Relaxed structures from a DFT study of SiI3N(CH3)2 adsorbed on Si/Ti-terminated C54-TiSi2(131) (axes a < b < c)

They can include metastable forms and reference structures, such as a clean host or a free molecule. Learned potentials proposed many of the starting structures, and made any amorphous part.

A slab (C2H6I3NSi49Ti24), relaxed in rev-vdW-DF2 with the first 36 atoms held:
85
Lattice="11.2998 0 0 -0.3276 9.7828 0 0 0 27.5" pbc="T T F"
Ti 2.534 0.134 6.02
Si -0.004 1.211 6
Si 8.731 2.317 6.04
Ti 6.192 3.394 6.02
Si 3.653 4.472 6
Si 1.088 5.578 6.04
Ti 9.849 6.655 6.02
Si 7.311 7.733 6
Si 4.746 8.839 6.04
Si 6.667 0.95 6.575
Si 4.103 2.057 6.615
Ti 1.564 3.134 6.595
Si 10.325 4.211 6.575
Si 7.76 5.317 6.615
Ti 5.221 6.395 6.595
Si 2.682 7.472 6.575
Si 0.117 8.578 6.615
Ti 8.879 9.656 6.595
Si 4.083 0.167 8.302
Si 1.518 1.274 8.342
Ti 10.279 2.351 8.322
Si 7.74 3.428 8.302
Si 5.175 4.535 8.342
Ti 2.636 5.612 8.322
Si 0.098 6.689 8.302
Si 8.832 7.796 8.342
Ti 6.294 8.873 8.322
Si 8.189 1.013 8.918
Ti 5.651 2.09 8.898
Si 3.112 3.168 8.878
Si 0.547 4.274 8.918
Ti 9.308 5.351 8.898
Si 6.769 6.428 8.878
Si 4.204 7.535 8.918
Ti 1.666 8.612 8.898
Si 10.427 9.69 8.878
Ti 6.704 4.594 10.648
Si 4.185 5.653 10.621
Si 7.834 8.907 10.627
Si 5.588 0.262 10.689
Ti 3.045 1.335 10.673
Si 0.512 2.39 10.67
Si 9.28 3.514 10.69
Si 1.616 6.777 10.689
Ti 10.367 7.84 10.682
Ti 2.116 4.296 11.149
Ti 9.722 1.025 11.196
Si 7.239 2.149 11.175
Si 10.884 5.387 11.214
Ti 5.757 7.561 11.17
Si 3.237 8.677 11.2
Si 4.609 3.261 11.272
Si 8.272 6.52 11.262
Si 0.624 9.775 11.316
Si 8.254 4.574 12.839
Ti 7.125 0.275 12.883
Si 4.665 1.263 12.886
Ti 3.174 6.801 12.876
Si 0.692 7.797 12.91
Si 1.969 2.509 12.972
Ti 10.76 3.605 13.047
Si 5.659 5.74 12.95
Si 9.293 8.963 12.99
Si 11.208 1.06 13.435
Ti 6.175 3.264 13.449
Si 8.671 2.16 13.479
Si 3.644 4.301 13.496
Si 1.249 5.326 13.452
Ti 9.869 6.477 13.538
Si 7.245 7.586 13.473
Si 4.79 8.592 13.512
Ti 2.52 0.028 13.598
H 5.275 6.139 15.714
I 9.97 4.85 15.765
Si 6.543 3.729 15.97
I 2.593 0.199 16.209
C 5.63 6.19 16.752
H 6.341 7.032 16.835
I 7.13 1.629 17.218
N 6.262 4.931 17.151
H 4.762 6.397 17.401
C 6.698 4.95 18.541
H 7.418 5.774 18.695
H 7.176 4.004 18.816
H 5.834 5.118 19.206

A slab (C2H6I3NSi49Ti24), relaxed in rev-vdW-DF2 with the first 36 atoms held:
85
Lattice="11.2998 0 0 -0.3276 9.7828 0 0 0 27.5" pbc="T T F"
Ti 2.534 0.134 6.02
Si -0.004 1.211 6
Si 8.731 2.317 6.04
Ti 6.192 3.394 6.02
Si 3.653 4.472 6
Si 1.088 5.578 6.04
Ti 9.849 6.655 6.02
Si 7.311 7.733 6
Si 4.746 8.839 6.04
Si 6.667 0.95 6.575
Si 4.103 2.057 6.615
Ti 1.564 3.134 6.595
Si 10.325 4.211 6.575
Si 7.76 5.317 6.615
Ti 5.221 6.395 6.595
Si 2.682 7.472 6.575
Si 0.117 8.578 6.615
Ti 8.879 9.656 6.595
Si 4.083 0.167 8.302
Si 1.518 1.274 8.342
Ti 10.279 2.351 8.322
Si 7.74 3.428 8.302
Si 5.175 4.535 8.342
Ti 2.636 5.612 8.322
Si 0.098 6.689 8.302
Si 8.832 7.796 8.342
Ti 6.294 8.873 8.322
Si 8.189 1.013 8.918
Ti 5.651 2.09 8.898
Si 3.112 3.168 8.878
Si 0.547 4.274 8.918
Ti 9.308 5.351 8.898
Si 6.769 6.428 8.878
Si 4.204 7.535 8.918
Ti 1.666 8.612 8.898
Si 10.427 9.69 8.878
Si 0.515 2.388 10.626
Si 4.173 5.652 10.631
Si 7.836 8.906 10.625
Si 5.602 0.256 10.683
Ti 3.049 1.333 10.676
Si 9.257 3.524 10.687
Ti 6.703 4.594 10.691
Si 1.615 6.787 10.685
Ti 10.363 7.852 10.684
Ti 9.738 1.037 11.194
Si 7.231 2.146 11.186
Ti 2.081 4.309 11.172
Si 10.884 5.408 11.178
Ti 5.753 7.555 11.203
Si 3.244 8.672 11.187
Si 0.957 0.003 11.307
Si 4.613 3.257 11.279
Si 8.271 6.518 11.292
Ti 7.135 0.275 12.886
Si 4.687 1.29 12.895
Si 1.962 2.485 12.941
Ti 10.786 3.545 12.887
Si 8.337 4.539 12.933
Ti 3.149 6.806 12.892
Si 0.706 7.809 12.912
Si 5.633 5.723 12.983
Si 9.291 8.992 12.979
Si 3.561 4.314 13.445
Ti 2.563 0.021 13.509
Si 11.253 1.056 13.509
Si 8.765 2.086 13.493
Ti 6.199 3.252 13.499
Si 1.121 5.353 13.524
Ti 9.878 6.52 13.45
Si 7.284 7.574 13.5
Si 4.769 8.627 13.488
I 2.561 0.726 16.236
H 7.595 9.118 16.223
I 5.96 3.434 16.296
H 5.725 7.628 16.405
H 7.771 1.053 16.654
C 7.455 0.04 16.932
N 5.672 9.682 16.85
H 4.149 8.208 16.994
C 5.235 8.309 17.122
Si 4.945 1.2 17.201
H 7.495 9.597 17.951
H 5.503 8.001 18.15
I 4.611 1.557 19.664

A slab (C2H6I3NSi49Ti24), relaxed in rev-vdW-DF2 with the first 36 atoms held:
85
Lattice="11.2998 0 0 -0.3276 9.7828 0 0 0 27.5" pbc="T T F"
Ti 2.534 0.134 6.02
Si -0.004 1.211 6
Si 8.731 2.317 6.04
Ti 6.192 3.394 6.02
Si 3.653 4.472 6
Si 1.088 5.578 6.04
Ti 9.849 6.655 6.02
Si 7.311 7.733 6
Si 4.746 8.839 6.04
Si 6.667 0.95 6.575
Si 4.103 2.057 6.615
Ti 1.564 3.134 6.595
Si 10.325 4.211 6.575
Si 7.76 5.317 6.615
Ti 5.221 6.395 6.595
Si 2.682 7.472 6.575
Si 0.117 8.578 6.615
Ti 8.879 9.656 6.595
Si 4.083 0.167 8.302
Si 1.518 1.274 8.342
Ti 10.279 2.351 8.322
Si 7.74 3.428 8.302
Si 5.175 4.535 8.342
Ti 2.636 5.612 8.322
Si 0.098 6.689 8.302
Si 8.832 7.796 8.342
Ti 6.294 8.873 8.322
Si 8.189 1.013 8.918
Ti 5.651 2.09 8.898
Si 3.112 3.168 8.878
Si 0.547 4.274 8.918
Ti 9.308 5.351 8.898
Si 6.769 6.428 8.878
Si 4.204 7.535 8.918
Ti 1.666 8.612 8.898
Si 10.427 9.69 8.878
Si 0.528 2.383 10.606
Si 4.167 5.643 10.647
Si 7.838 8.917 10.631
Si 5.602 0.246 10.677
Ti 3.053 1.302 10.669
Si 9.241 3.512 10.673
Ti 6.711 4.59 10.652
Si 1.601 6.789 10.71
Ti 10.364 7.862 10.661
Ti 5.756 7.55 11.137
Ti 9.73 1.05 11.21
Si 7.223 2.144 11.171
Si 4.632 3.23 11.249
Si 10.855 5.405 11.169
Si 3.224 8.643 11.211
Si 0.946 0.005 11.309
Ti 2.087 4.301 11.293
Si 8.268 6.526 11.283
Ti 7.142 0.29 12.879
Si 4.692 1.281 12.922
Si 1.946 2.388 12.92
Ti 10.78 3.5 12.867
Si 8.323 4.546 12.866
Si 5.695 5.748 12.953
Ti 3.143 6.784 12.978
Si 0.644 7.882 12.959
Si 9.327 9.005 12.987
Ti 6.22 3.251 13.433
Si 3.764 4.193 13.378
Si 0.9 5.471 13.366
Si 7.213 7.607 13.439
Si 4.812 8.61 13.4
Si 8.739 2.111 13.533
Ti 2.567 0.001 13.596
Si 11.216 1.046 13.576
Ti 9.802 6.538 13.576
N 3.118 0.252 15.846
H 3.297 2.366 15.899
I 2.741 6.439 15.908
Si 1.447 8.788 15.9
H 1.616 1.775 16.003
H 5.154 0.786 16.081
H 4.514 8.813 16.118
I 9.588 6.454 16.178
C 2.65 1.582 16.323
C 4.451 0.008 16.425
H 2.688 1.623 17.425
H 4.395 0.04 17.528
I 0.562 8.996 18.252

A slab (C2H6I3NSi49Ti24), relaxed in rev-vdW-DF2 with the first 36 atoms held:
85
Lattice="11.2998 0 0 -0.3276 9.7828 0 0 0 27.5" pbc="T T F"
Ti 2.534 0.134 6.02
Si -0.004 1.211 6
Si 8.731 2.317 6.04
Ti 6.192 3.394 6.02
Si 3.653 4.472 6
Si 1.088 5.578 6.04
Ti 9.849 6.655 6.02
Si 7.311 7.733 6
Si 4.746 8.839 6.04
Si 6.667 0.95 6.575
Si 4.103 2.057 6.615
Ti 1.564 3.134 6.595
Si 10.325 4.211 6.575
Si 7.76 5.317 6.615
Ti 5.221 6.395 6.595
Si 2.682 7.472 6.575
Si 0.117 8.578 6.615
Ti 8.879 9.656 6.595
Si 4.083 0.167 8.302
Si 1.518 1.274 8.342
Ti 10.279 2.351 8.322
Si 7.74 3.428 8.302
Si 5.175 4.535 8.342
Ti 2.636 5.612 8.322
Si 0.098 6.689 8.302
Si 8.832 7.796 8.342
Ti 6.294 8.873 8.322
Si 8.189 1.013 8.918
Ti 5.651 2.09 8.898
Si 3.112 3.168 8.878
Si 0.547 4.274 8.918
Ti 9.308 5.351 8.898
Si 6.769 6.428 8.878
Si 4.204 7.535 8.918
Ti 1.666 8.612 8.898
Si 10.427 9.69 8.878
Ti 3.052 1.313 10.625
Si 0.508 2.378 10.63
Si 4.189 5.646 10.643
Si 7.83 8.906 10.619
Si 5.593 0.256 10.679
Si 9.272 3.505 10.686
Ti 6.703 4.596 10.655
Si 1.611 6.773 10.685
Ti 10.363 7.838 10.681
Ti 9.722 1.023 11.226
Si 7.226 2.157 11.201
Ti 2.102 4.283 11.175
Si 10.868 5.381 11.188
Ti 5.741 7.569 11.232
Si 3.229 8.673 11.18
Si 4.626 3.23 11.282
Si 8.264 6.523 11.26
Si 0.626 9.78 11.276
Si 8.261 4.564 12.82
Ti 7.141 0.261 12.87
Si 4.677 1.265 12.856
Si 1.986 2.424 12.873
Ti 3.171 6.855 12.883
Si 0.675 7.845 12.939
Ti 10.782 3.591 13.028
Si 5.71 5.74 13.018
Si 9.294 8.96 12.978
Si 3.646 4.403 13.353
Si 1.166 5.449 13.376
Ti 2.544 0.018 13.464
Si 11.261 1.034 13.468
Si 8.665 2.156 13.494
Ti 9.868 6.481 13.509
Si 7.284 7.593 13.509
Ti 6.197 3.276 13.565
Si 4.761 8.669 13.573
I 10.119 4.735 15.712
I 4.077 3.249 15.771
Si 7.268 3.97 15.891
H 6.828 1.234 15.978
C 7.254 1.422 16.974
I 6.698 6.188 17.029
H 8.198 0.849 17.051
N 7.477 2.849 17.185
H 6.548 1.031 17.729
C 7.998 3.137 18.512
H 8.164 4.213 18.642
H 8.957 2.609 18.673
H 7.289 2.8 19.289
